[HISS] a Si dangling bond (backed by two Si and one Ge) near the interface of SiO2 on Si0.75Ge0.25(110) strained to Si, 0.8 Å into the Si0.75Ge0.25 from interface 2, total charge 0, reaction: Si-H → bare Si + H in a nearby bond (remark: one path at one site in one model; the climb out of an intermediate well exceeds this barrier; more than one step, with one saddle converged; the products have a lower arrangement; the same calculation in HSE06 missed its lab check): reverse barrier = 0.77 eV
[RPBE//r2SCAN+rVV10] Si(100)-(2×1), with one F on each dimer atom, etch step ClF(g) → Cl (on the site's own Si) + F (on a further Si and a further Si), with the surface's Si-Si parted (the first reaction of ClF near the Si-Si dimer bond of (*Si)2(*SiF)SiF), 1.18 nm² cell (remark: r2SCAN+rVV10 missed its lab check on barriers; another bond may react more easily): reverse barrier = 3.31 eV
[HSE06-D3(BJ)//r2SCAN+rVV10] a-SiO2 surface, OH coverage 4.1 nm⁻², etch step (*O)3Si(OH) + HF(g) → (*O)2SiF(OH) + *OH (HF breaking the Si-O back bond, with a neighbouring group of the surface as the proton's relay), Si site, starting Si-O bonds (Å): 1.60, 1.63, 1.64, 1.64, cell 1.45 nm² (remark: r2SCAN+rVV10 missed its lab check on barriers; a higher saddle may lie on the way; a lower path may exist; one patch of a glass that a learned potential made; one site of one small amorphous model; the saddle covers only a later part of the step; the saddle covers only part of the step; the surface is metastable, as it has a lower form): reverse barrier = 1.67 eV
[r2SCAN+rVV10] mono-H-terminated Ge(111), one H per top-layer Ge, etch step (*Ge)GeCl3 + Cl(g) → *Ge• + GeCl4(g) (Cl• breaking the last Ge-Ge back bond), surface area of 1.25 nm² per cell (remark: this method missed its lab check on barriers; a barrierless path may exist; any barrier to the etchant's arrival is left out; its electronic state is in doubt; semilocal DFT tends to lower or remove radicals' barriers; the saddle covers only a later part of the step; the saddle covers only part of the step): activation energy of the reverse reaction, measured from the adsorbed products = 0.12 eV
[rev-vdW-DF2//r2SCAN+rVV10] dimerized Si0.5Ge0.5(100)-(2×1) with all dimer atoms singly capped by hydrogen, etch step (*Si)GeF3 + HF(g) → *SiH + GeF4(g) (HF breaking the last Ge-Si back bond; once the site has reacted with 2 HF), initial coordination shell of the reacting Ge: 3 F at 1.73, 1.75 and 1.75 Å plus 1 Si at 2.39 Å, scissile bond 2.39 Å, supercell area 1.22 nm² (remark: r2SCAN+rVV10 missed its lab check on barriers; may include the relief of strain in an etched pit; one random arrangement of the alloy): activation energy of the reverse reaction starting from the adsorbed products = 1.63 eV
[RPBE//r2SCAN+rVV10] hydroxylated α-Al2O3(0001), with 15.3 bridging OH per nm², reaction O-H* + SiMe3(OEt) → O-SiMe3* + EtOH (first ligand exchange), 1.37 nm² cell (remark: r2SCAN+rVV10 missed its lab check on barriers): barrier of the reverse reaction, largest rise from a local minimum to a saddle point = 0.04 eV
[RPBE] regular Hf-O bond near the interface of HfO2/nitrided SiO2 on Si(001), 1.1 Å into the amorphous SiO2 from interface 2, the first interface of SiO2 with HfO2, total charge 0, reaction: Hf-O + HF → Hf-F + H-O (remark: one path at one site in one model; may include a change elsewhere in the stack; the end is hardly a minimum; no saddle lies above both ends; not checked against measurements): reverse barrier = 0.00 eV
[r2SCAN] a Ge dangling bond (backed by three Ge) near the interface of GeO2 on Ge(001), 1.5 Å into the Ge from interface 2, total charge -1, reaction: Ge-H + H in a bond of the channel → bare Ge + H2 (remark: one path at one site in one model; the bonds that change differ from those named; may include a change elsewhere in the stack; an end point may not be fully relaxed; the products have a lower arrangement; not checked against measurements): reverse barrier = 1.35 eV, energy of reaction (final minus initial state) = -0.13 eV
[HISS] Ga DB backed by three N atoms near the interface of SiO2 with the polar faces of Al0.25Ga0.75N, 0.6 Å into the Al0.25Ga0.75N from interface 1, the metal face, (0001), of Al0.25Ga0.75N against SiO2, total charge 0, reaction: Ga-F + H2O → Ga-OH + HF (remark: one path at one site in one model; the climb out of an intermediate well exceeds this barrier; more than one step, with one saddle converged; not checked against measurements): reverse barrier = 0.06 eV
[HSE06] a C dangling bond (backed by three Si) near the interface of SiO2 on the polar faces of 4H-SiC, 0.8 Å into the 4H-SiC from interface 2, the C face, (000-1), of 4H-SiC against SiO2, total charge 0, reaction: C-H + HCl → C-Cl + H2 (remark: one path at one site in one model; the products have a lower arrangement; not checked against measurements): reverse barrier = 1.62 eV